Simulation summary

## gas-phase reaction PEt2 → PEt + Et
a collision-limit estimate on CCSD(T)//PBE0-D3(BJ) results
remark: not checked against measurements
log10(k∞,max/s⁻¹) at 200 °C: -9.9
log10(k∞,max/s⁻¹) at 300 °C: -4.7
log10(k∞,max/s⁻¹) at 400 °C: -1.0

## gas-phase reaction Ti(SiMe3)4 → Ti(SiMe3)3 + SiMe3
a collision-limit estimate on PBE0-D3(BJ) results
remark: not checked against measurements
log10(k∞,max/s⁻¹) at 200 °C: -0.7
log10(k∞,max/s⁻¹) at 300 °C: 3.0
log10(k∞,max/s⁻¹) at 400 °C: 5.5

## gas-phase reaction In(thd) → In + thd, thd: 2,2,6,6-tetramethyl-3,5-heptanedionato
a collision-limit estimate on PBE0-D3(BJ) results
remark: not checked against measurements; spin-orbit coupling is treated only roughly
log10(k∞,max/s⁻¹) at 200 °C: -23.5
log10(k∞,max/s⁻¹) at 300 °C: -16.3
log10(k∞,max/s⁻¹) at 400 °C: -11.2

## the gas-phase reaction WFCl5 → WFCl4 + Cl
a collision-limit estimate on CCSD(T)//PBE0-D3(BJ) results
remark: not checked against measurements
log10(k∞,max/s⁻¹) at 200 °C: -5.2
log10(k∞,max/s⁻¹) at 300 °C: -1.3
log10(k∞,max/s⁻¹) at 400 °C: 1.5